Simulation summary

Within HSE06 on r2SCAN geometries, a Zn atom (bonded to 4 O at 1.89 to 2.03 Å) in underdense amorphous InGaZnO₄ of density 5.53 g/cm³ (defect-free, quenched sample 3) (remark: such values missed their lab check; a learned potential made the glass) is found to have a ⁶⁷Zn quadrupole coupling constant (C_Q) of -20.7 MHz.